Computed values

When Mg₄TeS₃ (P4̄3m) is calculated with DFT-PBEsol, the atomic volume is 24.9 Å³ per atom. We ran DFT-PBEsol on In5P2As3 (Imm2) and found that its E_form is -0.20 eV per atom. When MgPb₃S₂Se₂ (R3m) is calculated with DFT-PBEsol, the atomic volume is 25.0 Å³ per atom. When Pt₄Cu₃ (R3) is calculated with WC, the density of states within about 0.2 eV of the Fermi energy is 0.819 states/eV per atom. When ZnTl₂SiP₄ (I4̄2m) is calculated with WC, the electron band mass is 0.05 m_0. When Sc₄GaAlN₆ (Amm2) is calculated with DFT-r2SCAN, the atomic volume is 10.7 Å³ per atom. In the lab, unstrained AgGaS2 (chalcopyrite, I-42d) shows a band gap of 2.73 eV (300 K). When chalcopyrite AgGaS2 (I-42d) (+1.5% uniaxial strain along [001]) is calculated with DFT-HSE06, the calculated band gap is 2.21 eV. When MgCaNi₂P₂ (P3̄m1) is calculated with DFT-HSE06, the lowest zone-center optical phonon frequency (negative if imaginary) is 136.7 cm⁻¹.